Calculated properties

calcium sulfate (I41/a, No. 88) by r2SCAN+U → D_calc 3.31 g/cm^3; vs measured: CaSO4 (orthorhombic, Cmcm): density 2.96 g/cm³ (298 K)
AgGa2Cl8 (C2/m) by r2SCAN+rVV10 → D_calc 3.02 g/cm^3, energy relative to competing phases -1 meV atom⁻¹, crystal binding energy relative to isolated atoms 2.95 eV/atom